Computed values

Compound & Case & Method & Remark & Activation barrier from the adsorbed reactant [eV] \\
\hline
the reaction AlH(acac)* → AlH* + acac* on Mo(110) & acac: acetylacetonate & RPBE//rev-vdW-DF2 & DFT didn't follow the whole path & 0.62 \\
breakdown of RuCl₂(CO)₂ already adsorbed on ruthenium (0001) into RuCl₂(CO)* and CO* & - & r2SCAN+rVV10//rev-vdW-DF2 & the same calculation in rev-vdW-DF2 missed its lab check & 0.54 \\